According to r²SCAN, AlN [No. 186] (B4 structure, shear plane (0001), shear direction [1-100], other stresses relaxed to a constant 2 GPa hydrostatic tension, stress and strain as increments from the hydrostatic state) has a shortest Al–N bond length at peak stress among bonds present in the unstrained crystal of 1.86 Å and a maximum Al–N bond length at peak stress (bonds as defined in the unstrained crystal) of 1.99 Å.
According to PBE0-D3(BJ), gaseous Al(iPr-fmd)3 (iPr-fmd: N,N'-diisopropylformamidinato) has a r_min(Al–N), centre to ligand of 1.991 Å, a longest aluminum-nitrogen distance from centre to ligand of 2.023 Å, an intrinsic atomic orbital charge on the central Al of 1.05 e and a net Bader charge on the Al center of 2.52 e.